{"compound": "trigonal Ge3Cl2Br4", "space_group": "P-3m1, No. 164", "system": "(0001) in-plane biaxial strain of +1.2%", "method": "LDA", "mean electron effective mass [electron masses]": 0.43}
{"compound": "rhombohedral NbPt", "space_group": "R-3m, No. 166", "method": "PBEsol", "density of states within about 0.2 eV of the Fermi level [states/eV per atom]": 0.774, "shear modulus (Hill average) [GPa]": 88.38, "Young's modulus (Hill average) [GPa]": 236.2, "energy relative to the Pmma structure [meV/atom]": 306.9, "Poisson's ratio (Hill average)": 0.336, "longitudinal speed of sound in a polycrystal [km/s]": 4.899}
{"compound": "Rb2SrSn2S4", "space_group": "C2/m", "system": "+2% biaxial strain in the (001) plane", "method": "WC", "hole mass (harmonic mean over directions) [m_e]": 0.642}
{"compound": "monoclinic TaSnS3Se", "space_group": "Pm, No. 6", "method": "rev-vdW-DF2", "formation energy [eV per atom]": -0.74}
{"compound": "MgCuO2", "space_group": "I4mm", "system": "on the lattice of MgSnO2", "method": "LDA (VWN)", "density of states within about 0.2 eV of the Fermi level [states/eV per atom]": 0.197, "mean Fermi velocity [10⁵ m/s]": 6.046}
{"compound": "tetragonal MnCdNi2", "space_group": "I4/mmm, No. 139", "system": "in the unit cell of MnCdAl2", "method": "LDA", "net magnetic moment [μB per atom]": 0.00}
{"compound": "D023 MnPd3", "system": "(001) in-plane biaxial strain of -1.5%", "method": "PBEsol", "net magnetic moment [μB per atom]": 1.15}
{"compound": "tetragonal Ag4Zn3", "space_group": "I4/mmm, No. 139", "method": "PBEsol", "lowest optical phonon at the zone centre (negative if imaginary) [cm⁻¹]": 65.57}
{"compound": "orthorhombic CaIrSn2", "space_group": "Cmcm, No. 63", "system": "applied [010]–[001] shear of +4.5%", "method": "LDA", "density of states within about 0.2 eV of the Fermi level [states/eV per atom]": 0.398}
{"compound": "Nb8Cu", "space_group": "I4/mmm", "method": "PBEsol", "elastic constant C33 [GPa]": 257.7, "elastic constant C44 [GPa]": 44.21, "Poisson's ratio (Hill average)": 0.406, "longitudinal speed of sound in a polycrystal [km/s]": 5.130, "transverse speed of sound in a polycrystal [km/s]": 2.037, "elastic Debye temperature [K]": 267.5}
{"compound": "triclinic Sr2Pb4O4BrCl3", "space_group": "P1, No. 1", "system": "(001) in-plane biaxial strain of -1%", "method": "GW (G0W0@r²SCAN)", "theoretical band gap [eV]": 3.45}
{"compound": "rhombohedral MgHgCd2Te4", "space_group": "R3m, No. 160", "method": "PBE0", "theoretical band gap [eV]": 1.73}